Calculated properties

Crystal; Symmetry; Method; Maximum local moment m_max [Bohr magnetons]; Saturation magnetisation μ_0M_s [T]; Magnitude of the spin polarisation of the Fermi-level density of states [%]; FM stabilisation energy against the most favourable competing order [meV per magnetic atom]
Ti4RuGe; Pm; r²SCAN; 0.62; 0.00; 0.00; -22